trigonal Na₂SnF₆ [P3̄1m, No. 162], on the lattice of Na2TiF6 by r2SCAN (remark: without LO-TO splitting) => highest optical phonon frequency at Γ 593 1/cm
tetragonal MoZnSb [I4mm, No. 107] by r2SCAN => ΔHf 0.18 eV/atom
SnSiO4 [I-4], -3.6% uniaxial strain along [100], other dimensions held by rigid-ion Morse (force field) (remark: doubtful) => strain energy 9.796 meV per atom, uniaxial stress σ (positive in tension) -2.877 GPa
trigonal MgZn₂S₃ [P3m1, No. 156] by PBEsol => ΔHf -1.01 eV/atom
TaNbPd2 [P4/mmm] by TPSS (remark: doubtful) => average Fermi velocity 4.729 10⁵ m/s
V4N2PAs [P-6m2] by HSE06 => ΔHf -0.88 eV/atom
tetragonal MgTiTa [P4/nmm, No. 129] by PBEsol (remark: without LO-TO splitting) => highest optical phonon frequency at Γ 275 1/cm
SnGeSi4 [P3m1] by PBEsol => bulk modulus B 76 GPa
orthorhombic SiTe₂ [Ibam, No. 72], +1.5% biaxial strain in the (001) plane, other dimensions held by vdW-DF3-opt1 => strain energy 1.217 meV per atom, mean biaxial stress (tension positive) 0.379 GPa
cubic MgYCo₄ [F4̄3m, No. 216] by HSE12s (remark: doubtful) => cell volume per atom 17.3 Å^3/atom
tetragonal Fe₂Sn₃Si [I4mm, No. 107] by r2SCAN => crystallographic density Dx 7.306 g/cm³, average nearest-neighbor distance ⟨dNN⟩ 2.622 Å, lattice parameter a 4.349 Å, c 11.92 Å, average distance d_avg from Si to the 5 nearest atoms 2.573 Å, average distance d_avg from Sn to the 5 nearest atoms 2.762 Å
cubic BeZn₃Te₄ [P4̄3m, No. 215] by r2SCAN+D3(BJ)-ATM => cell volume per atom 26.6 Å^3/atom
Ca2ZnO2ClBr [I4mm] by HISS => theoretical minimum vertical band gap 5.259 eV
GeSb4Se7 [P-3m1], +1.5% shear strain between [1-100] and [0001] by r2SCAN+rVV10 (remark: without LO-TO splitting) => highest optical phonon frequency at Γ 212 1/cm
Cd3AsBr2Cl [Pm], on the lattice of Cd3SbBr2Cl by PET-OMAD-S (machine-learned potential) (remark: without LO-TO splitting) => highest optical phonon frequency at Γ 242 1/cm
trigonal BaSrAg₂P₂ [P3̄m1, No. 164], -3.6% biaxial strain in the (0001) plane by PBEsol => strain energy 30.33 meV per atom, mean biaxial stress (tension positive) -5.983 GPa
MgGe2I6 [C2/m] by LDA => ΔHf -0.94 eV/atom
tetragonal KCsO [P4/nmm, No. 129] by PBEsol => electron effective mass 0.53 m0
tetragonal B₅N₄Sb [I4̄, No. 82] by HSE12s => theoretical electronic band gap 3.58 eV
rhombohedral MgCd₂ZnSe₄ [R3m, No. 160] by r2SCAN+D3(BJ) => electron effective mass 0.13 m0
SiS [Cmc21] by rVV10 => lattice parameter a 3.356 Å, cell length b 13.45 Å, c 3.974 Å, crystallographic density Dx 2.227 g/cm³, average nearest-neighbor distance ⟨dNN⟩ 2.180 Å, average distance d_avg from Si to the 4 nearest atoms 2.282 Å [experimental value: SiS (phase not stated): density = 1.85 g/cm³]
tetragonal Ba₃Ti₂S₆ [I4/mmm, No. 139], +0.5% biaxial strain in the (001) plane by rev-vdW-DF2 => electronic density of states near the Fermi level (within about 0.4 eV) 0.638 states/eV per atom, spin polarization near the Fermi level 13.08 %, largest local magnetic moment (spin contribution) 0.165 μ_B
4H-SnS₂, at 2 GPa by DD-RSH-CAM => theoretical minimum vertical band gap 2.499 eV [experimental value: SnS2 (CdI2 type (C6), P-3m1) at ambient pressure: smallest direct gap = 2.88 eV (direct transition, optical absorption)]
cubic Rb₂PoCl₆ [Fm3̄m, No. 225] by PET-MAD-S 1.6 (machine-learned potential) => cell volume per atom 30.9 Å^3/atom